Computed values

With LDA, we obtain for W3SSe5 (P3m1) an E_f of -0.41 eV per atom. With PBEsol, we obtain for NaLi2KI4 (I-42m) a bulk modulus of 12 GPa. With PBEsol, we obtain for Ba2ScAsO6 (Fm-3m) an electron effective mass of 0.57 m_0. Calculations on CdGaAlSTe3 (P1) with PBEsol yield a polycrystalline transverse sound velocity of 1.872 km s⁻¹ and a θD^el of 201.1 K.